Calculated properties

the gas-phase oxidative addition Pt(CH3)2(cod) + SiH2Cl2 → Pt(SiH2Cl)(CH3)2(cod)Cl, cod: 1,5-cyclooctadiene / ωB97X-D3(BJ) / first reactant's Hirshfeld charge on platinum 0.36 e / R_Si–Cl (reacting bond in reactant 2) 2.04 angstrom / second-reactant Mayer bond order for the Si–Cl bond that undergoes reaction 1.18 / Hirshfeld charge on Si in the second reactant 0.35 e